r2SCAN predicts that a Ga atom (neighbours O at 1.78, 1.85, 1.89 and 1.89 Å; nearest metal In at 3.09 Å; 2.41 Å from the defect) at an O vacancy (charge +1; the missing O was bonded to 1 In and 2 Ga; nearest metals In at 1.4 Å, Ga at 2.0 Å, Ga at 2.4 Å, In at 3.3 Å and Zn at 3.5 Å) in amorphous In-Ga-Zn oxide (In:Ga:Zn = 2:3:1) (remark: not checked against measurements; a learned potential made the glass; this method's Ga and In couplings were 30 to 70% too small in two measured radicals; the isotropic part lacks core polarization; this form is never the stable one in HSE06) has a ⁶⁹Ga isotropic hyperfine coupling constant of -12.8 MHz, a ⁶⁹Ga principal hyperfine coupling (smallest in magnitude) of -12.4 MHz, a ⁶⁹Ga hyperfine tensor eigenvalue of second-largest magnitude of -12.5 MHz and a ⁶⁹Ga hyperfine coupling A_zz (largest-magnitude principal value) of -13.6 MHz.
HSE06 on r2SCAN geometries predicts that a Ga atom (neighbours O at 1.84, 1.89, 1.91 and 2.02 Å; nearest metal Ga at 3.15 Å; 5.85 Å from the defect) at an O vacancy holding one H (charge 0; as H on metal; the missing O was bonded to 1 In and 2 Ga; nearest metals Ga at 1.9 Å, In at 2.2 Å, Ga at 2.3 Å, Ga at 3.1 Å and Ga at 3.5 Å) in amorphous In-Ga mixed oxide with a molar In-to-Ga ratio of 1:5 (remark: not checked against measurements; a learned potential made the glass; this method's Ga and In couplings were 30 to 70% too small in two measured radicals; the isotropic part lacks core polarization; this form is never the stable one in HSE06) has a ⁶⁹Ga isotropic hyperfine coupling constant of 93.0 MHz, a ⁶⁹Ga principal hyperfine coupling (smallest in magnitude) of 89.0 MHz, a ⁶⁹Ga hyperfine tensor eigenvalue of second-largest magnitude of 90.0 MHz and a ⁶⁹Ga hyperfine coupling A_zz (largest-magnitude principal value) of 101 MHz.